First-principles data

HSE06 hybrid DFT predicts that the complex formed by a Sc substitutional on Si and a Si vacancy in 4H-silicon carbide (one Si(h) and one Si(k) site, total magnetic moment 2 μB in charge state -1 and 3 μB in charge state -2, metastable configuration for charge -1) (remark: the same atoms are lower as another defect; may be a broken-symmetry spin state; the spin is unsure; the pair isn't bound at some charges; such energies were too low in their lab check) has a vertical PL energy, conduction band electron captured by the defect at q = -1 of 1.23 eV, a Franck-Condon photoionization energy for electron release from charge -2 of 1.70 eV, a photon energy of vertical emission on hole capture at charge -2, if radiative of 1.44 eV and a vertical absorption energy for exciting a valence band electron to the defect at charge -1 of 1.91 eV.
r2SCAN meta-GGA gives the complex formed by a W substitutional on Hf and the H interstitial in monoclinic hafnium dioxide (spin state with total moment 1 μB for defect charge -2 and 0 μB for defect charge -3) (remark: the host also self-traps holes; such energies were too low in their lab check) a photon energy of vertical emission on hole capture at charge -3, if radiative of 3.57 eV.